Simulation summary

| compound | space group | system | theory | result | experiment |
|---|---|---|---|---|---|
| Ni16P32S | R3 | no spin | DFT (r2SCAN) | density 4.89 g/cm3; cohesive energy of the solid 4.15 eV/atom; N(E_F) 0.242 per eV per atom | - |
| ScMg11Cd | C2/m | - | DFT (r2SCAN) | density 2.39 g/cm3; formation energy with respect to competing phases 61 meV per atom; cohesive energy of the solid 1.83 eV/atom; N(E_F) 0.39 per eV per atom | - |
| ZnCaO₂ | Pnma | - | r2SCAN+rVV10 | density 4.86 g/cm3; formation energy with respect to competing phases 24 meV per atom; cohesive energy of the solid 4.85 eV/atom | - |
| TaTlBr₃Cl₃ | R3m | - | r2SCAN+rVV10 | density 4.75 g/cm3; formation energy with respect to competing phases 31 meV per atom; cohesive energy of the solid 3.68 eV/atom | - |
| IrNdGe | Pnma | - | DFT (r2SCAN) | density 11.30 g/cm3; formation energy with respect to competing phases 10 meV per atom; N(E_F) 0.56 per eV per atom | - |
| MgB₂C₂ | Pnnm | - | DFT (r2SCAN) | density 2.53 g/cm3; formation energy with respect to competing phases -108 meV per atom; cohesive energy of the solid 6.08 eV/atom | - |
| Ne₆₃Li | Fm-3m | - | rev-vdW-DF2 | density 1.39 g/cm3; formation energy with respect to competing phases 26 meV per atom | - |
| Fe5Si3 | P63/mcm | - | DFT (r2SCAN) | density 6.61 g/cm3; formation energy with respect to competing phases 6 meV per atom; cohesive energy of the solid 4.91 eV/atom; N(E_F) 0.56 per eV per atom | density = 6.46 g/cm³ (Mn5Si3 type) |
| W₄TiZr | F-43m | - | DFT (r2SCAN) | density 13.55 g/cm3; formation energy with respect to competing phases 65 meV per atom; cohesive energy of the solid 7.08 eV/atom; N(E_F) 0.38 per eV per atom | - |
| GaCdAgTe₃ | C222₁ | - | r2SCAN+rVV10 | density 5.90 g/cm3; formation energy with respect to competing phases 8 meV per atom; cohesive energy of the solid 2.87 eV/atom | - |
| Al₂CaGe₂ | P-3m1 | - | DFT (r2SCAN) | density 3.69 g/cm3; formation energy with respect to competing phases -118 meV per atom; cohesive energy of the solid 3.89 eV/atom; N(E_F) 0.05 per eV per atom | - |
| ScKO₂ | R-3m | - | DFT (r2SCAN) | density 3.53 g/cm3; formation energy with respect to competing phases -108 meV per atom; cohesive energy of the solid 5.66 eV/atom | density = 3.46 g/cm³ (α-NaFeO2 type, powder) |